First-principles data

r2SCAN+DMFT at 600 K predicts that Li4Nb2Ni3O16Pd3 (Cm) has a magnetic ions' share of the states at the poorer edge of the gap by DMFT, taken as 0 if there is no gap or a wide band sets it of 0.00 %.